First-principles data

Task: estimate the DFT-r2SCAN result for interstitial O at the Si core of the basal 90° Shockley partial in SiC [P63mc] (4H polytype, Burgers vector 1/3⟨1-100⟩, line along ⟨11-20⟩, glide plane (0001), core structure: glide set, with the double-period reconstruction, one defect per 12.3 Å of line).
Answer: nearest-neighbor distance of O at the dislocation core, charge state 0 1.58 Å, Loewdin partial charge of the oxygen atom at the dislocation core, for overall defect charge 0 -0.82 e, distance of the lowest-energy site from the dislocation core centre, charge state 0 1.3 Å and Voronoi excess volume, before segregation, of its most favourable core site at charge 0 5.8 %